DFT results

NiRhLaP2 (P4/nmm, #129) by r²SCAN => unit-cell parameter a 4.111 Å, lattice constant c 9.494 Å, mass density 7.504 g/cm^3, average nearest-neighbor distance 2.498 Å, minimum distance between any two atoms 2.296 Å
CrRbSe2(11-20) surface (R-3m, #166), 3.8 Å film by GGA-PBEsol => E_surf 0.31 J m-2